Simulation summary

ωB97X-D3(BJ) predicts that the gas-phase ligand exchange Ti(CH3)Cl3 + SiH3N(CH3)2 → Ti(N(CH3)2)Cl3 + SiH3CH3 has a r(Ti–C) of the reacting bond in the first reactant of 2.01 Å, a Mayer bond order of the reacting Ti-C bond in the first reactant of 1.20, a Hirshfeld charge of Ti in the first reactant of 0.45 e, a Si–N interatomic distance for the bond undergoing reaction in the second reactant of 1.72 Å, a Mayer bond order of the second reactant's reacting silicon–nitrogen bond of 1.11 and a Hirshfeld charge on Si in the second reactant of 0.34 e.